Computed values

rev-vdW-DF2 predicts that an ordered monolayer of the thiol C12H10S (R-SH → RS* + ½ H2, R = biphenyl-4-yl) on clean ruthenium (0001) surface (3.17 molecules per nm², 1 per cell) (remark: not checked against measurements) has a ΔE$_{rxn}$ per molecule (vs uncoated surface + gas, negative if favourable) of -2.81 eV, an area-normalized reaction energy with respect to the uncoated substrate and the vapor (negative values favorable) of -8.9 eV/nm² and a work function of the surface without the monolayer of 5.38 eV.